Calculated properties

Q: What does r2SCAN and r2SCAN+rVV10 give for BaCaZnAs2 in Cmc21?
A: The highest polar longitudinal frequency is 255 cm-1.

Task: estimate the r2SCAN result for SrGeTeO6 in P312.
Answer: highest polar longitudinal frequency 741 cm-1

Q: What does r2SCAN and HSE06 give for K2ReF6 in P-3m1?
A: The highest polar longitudinal frequency is 602 cm-1.

Q: What does PBEsol+U give for Cs2NbF6 in C2/m?
A: The highest polar longitudinal frequency is 587 cm-1.

Task: estimate the r2SCAN+U and HSE06 result for YMnO3 in P63cm.
Answer: highest polar longitudinal frequency 774 cm-1

Task: estimate the r2SCAN result for huntite-type YAl3(BO3)4.
Answer: highest polar longitudinal frequency 1467 cm-1

Task: estimate the r2SCAN and r2SCAN+rVV10 result for PtSnSe4 in C2/m.
Answer: highest polar longitudinal frequency 235 cm-1

Q: What does r2SCAN give for Ba2CaWO6 in C2/m?
A: The highest polar longitudinal frequency is 720 cm-1.

Q: What does r2SCAN give for Ca2ZnZrS5 in Cmc21?
A: The highest polar longitudinal frequency is 366 cm-1.

Task: estimate the r2SCAN result for Bi3Ga5O12 in Ia-3d.
Answer: highest polar longitudinal frequency 671 cm-1

Task: estimate the r2SCAN and r2SCAN+rVV10 result for Ba3AsN in C2/m (remark: has imaginary modes).
Answer: highest polar longitudinal frequency 466 cm-1

Task: estimate the r2SCAN+U and HSE06 result for FeOF in P42/m.
Answer: highest polar longitudinal frequency 753 cm-1

Q: What does r2SCAN+U and HSE06 give for NaNiH3 in Pm-3m?
A: The highest polar longitudinal frequency is 1526 cm-1.

Task: estimate the r2SCAN and HSE06 result for CaCuF5 in C2/c.
Answer: highest polar longitudinal frequency 663 cm-1

Q: What does r2SCAN and r2SCAN+rVV10 give for Sn(NH2)2F2 in C2/m?
A: The highest polar longitudinal frequency is 3514 cm-1.

Q: What does r2SCAN+rVV10 and PBEsol+U give for AgFe2GaTe4 in I-42m?
A: The highest polar longitudinal frequency is 222 cm-1.